Q: What does LDA on r2SCAN+rVV10 geometries give for an unsupported (111) nanosheet comprising 6 cationic layers of orthorhombic Pca21-ZrO₂ (polar axis c, 1×2 cell, with 2 × (OH⁻ added on the positive face and H⁺ added on the negative face), doped with 2 Al for Zr and 1 O vacancy per 92 Å² cell, dopants in the outermost cation layer at the polarization's positive face) (remark: the same calculation in r2SCAN+rVV10 missed its lab check; includes a lasting rearrangement of the host)?
A: The segregation energy E_seg relative to the slab centre (negative = favourable) is -1.276 eV per Al.

Q: What does one-shot HSE06 on r2SCAN+rVV10 orbitals and geometries give for a freestanding rutile-type TiO₂ (P42/mnm) nanosheet with (110) faces and a thickness of 6 cation layers (2×1 cell, bare, doped with 2 Al for Ti and 1 O vacancy per 38 Å² cell, dopants in the second cation layer) (remark: the same calculation in r2SCAN+rVV10 missed its lab check)?
A: The segregation energy E_seg relative to the slab centre (negative = favourable) is 0.038 eV per Al.